WC run on orthorhombic Cu6FePd5(001) surface (space group Immm), 17.2 Å film finished: workfunction = 4.8 eV